Computed values

Task: estimate the HISS result for amorphous indium zinc oxide (1:3 In:Zn) with one O replaced by N (at an O site originally bonded to Zn at 1.97 Å, Zn at 1.99 Å, Zn at 2.06 Å, In at 2.22 Å) (remark: a learned potential made the glass; not checked against measurements, and a related check on crystals missed; a single hole may be bound too weakly; one site in one model).
Answer: effective U parameter (correlation energy) -0.19 eV

Task: estimate the r2SCAN meta-GGA result for a Si monovacancy near the interface between Si3N4 and Si(001) (1.1 Å into the Si from interface 2, at a site bonded to 2 N + 2 Si) (remark: one site in one model; includes a wider rearrangement of the stack; the same calculation in HSE06 missed its lab check).
Answer: effective correlation energy U_eff at charge state -1 0.42 eV